First-principles data

Task: estimate the r2SCAN meta-GGA result for Sr3AgGa2 (Cmmm).
Answer: imaginary part of the interband dielectric function at 3 eV 6.4 and imaginary part of the interband dielectric function at 5 eV 4.2

Task: estimate the r2SCAN+rVV10 result for monoclinic TaNiSe$_3$ (P2$_1$/m).
Answer: imaginary part of the interband dielectric function at 0.5 eV 34, imaginary part of the interband dielectric function at 0.75 eV 24, imaginary part of the interband dielectric function at 1 eV 12, imaginary part of the interband dielectric function at 1.25 eV 10, imaginary part of the interband dielectric function at 1.5 eV 9.2 and imaginary part of the interband dielectric function at 2 eV 13

Q: What does r2SCAN meta-GGA give for rhombohedral Ca$_4$ScNb$_3$N$_8$ (R$\bar{3}$m)?
A: The imaginary part of the interband dielectric function at 3 eV is 9.3 and the imaginary part of the interband dielectric function at 5 eV is 4.3.

Task: estimate the r2SCAN meta-GGA result for tetragonal Ni$_7$SbAs$_2$ (I4/mmm).
Answer: imaginary part of the interband dielectric function at 0.5 eV 68, imaginary part of the interband dielectric function at 0.75 eV 46, imaginary part of the interband dielectric function at 1 eV 30, imaginary part of the interband dielectric function at 1.25 eV 26, imaginary part of the interband dielectric function at 1.5 eV 21 and imaginary part of the interband dielectric function at 2 eV 16

Q: What does r2SCAN meta-GGA give for Sr2RhHfO6 (strontium rhodium hafnium oxide) (Fm-3m, No. 225)?
A: The imaginary part of the interband dielectric function at 0.5 eV is 1.0, the imaginary part of the interband dielectric function at 0.75 eV is 0.20, the imaginary part of the interband dielectric function at 1 eV is 0.06, the imaginary part of the interband dielectric function at 1.25 eV is 0.01, the imaginary part of the interband dielectric function at 1.5 eV is 0.02 and the imaginary part of the interband dielectric function at 2 eV is 0.30.

Task: estimate the r2SCAN meta-GGA result for orthorhombic Mg$_3$NiCu$_2$ (Cmmm).
Answer: imaginary part of the interband dielectric function at 0.5 eV 69, imaginary part of the interband dielectric function at 0.75 eV 35, imaginary part of the interband dielectric function at 1 eV 15, imaginary part of the interband dielectric function at 1.25 eV 12, imaginary part of the interband dielectric function at 1.5 eV 14 and imaginary part of the interband dielectric function at 2 eV 20

Q: What does r2SCAN meta-GGA give for orthorhombic SrRhGa$_2$ (Pnma)?
A: The imaginary part of the interband dielectric function at 0.5 eV is 31, the imaginary part of the interband dielectric function at 0.75 eV is 44, the imaginary part of the interband dielectric function at 1 eV is 30, the imaginary part of the interband dielectric function at 1.25 eV is 25, the imaginary part of the interband dielectric function at 1.5 eV is 24 and the imaginary part of the interband dielectric function at 2 eV is 19.

Q: What does r2SCAN meta-GGA give for tetragonal Zr$_4$SiTe$_2$ (I4/mcm)?
A: The imaginary part of the interband dielectric function at 0.5 eV is 32, the imaginary part of the interband dielectric function at 0.75 eV is 32, the imaginary part of the interband dielectric function at 1 eV is 22, the imaginary part of the interband dielectric function at 1.25 eV is 24, the imaginary part of the interband dielectric function at 1.5 eV is 23 and the imaginary part of the interband dielectric function at 2 eV is 17.